Computed values

Q: What does DFT (PBEsol) give for C1 Mg1 N2 in R-3m, #166 (+1% uniaxial strain along [0001]) (remark: doubtful: two programs disagree under PBEsol)?
A: The lattice thermal conductivity across the c axis at 300 K is 22.13 W/(m K) and the mean lattice thermal conductivity at 300 K with a single isotope of each element is 24.86 W/(m K).